Calculated properties

crystal & symmetry & case & functional & result \\
\hline
first transition state in the aqueous oxidation of the Ge-Si bond of Ge(SiH3)(OH)2-SiH3 (a cluster model of SiGe) by HOCl & - & 3 further explicit waters, etchant at 1 mol/L, multistep oxidation; at this point: Si-O forms and 2 H transfers & ωB97M-V/SMD//B3LYP-D4 & Wiberg index of the scissile Ge–Si bond to the leaving group 0.94; charge of the central Ge in Knizia's intrinsic atomic orbital scheme 0.83 e; charge of the departing Si atom in the intrinsic atomic orbital basis 0.47 e \\
gaseous SeH(NMe2)⁺ & - & doublet, cation of: (dimethylamido)hydridoselenium & ωB97X-D3(BJ) & zero-point energy 2.467 eV \\
IrAl intermetallic & Pm$\bar{3}$m, No. 221 & Cr_Ir at the (110) APB, shift vector 1/2[1$\bar{1}$1], laterally offset from the ideal fault structure & r2SCAN & Bader charge of Cr at the site nearest the fault plane 0.38 e; shortest interatomic distance from Cr at the site adjacent to the fault plane (closest site) 2.645 Å; Bader charge on Cr in the bulk-like region far from the fault 0.32 e; nearest-neighbor distance of Cr far from the fault 2.626 Å; relaxation volume far from the fault 1.1 Å³ \\
(110)-oriented silicon with hydrogen surface termination outside the reaction site & - & band of the Si-H stretch of SiH bonded to Ge and two Si (one mode per cell) at the reacting site before the step GeH3* → GeH* + H2(g) (at two bonded surface atoms (Ge-GeH3 and Ge-H)), computational cell 1.3 nm² in area & rev-vdW-DF2 & harmonic vibrational wavenumber ν̃ 2073 cm⁻¹ \\